Q: What does r²SCAN+rVV10 give for the (010) face of iridium indium bismuth oxide IrIn2BiO8 [Cmmm, no. 65] (film 3.5 angstroms in thickness) (remark: not the ground state)?
A: The net magnetic moment μ is 0.17 μB/atom.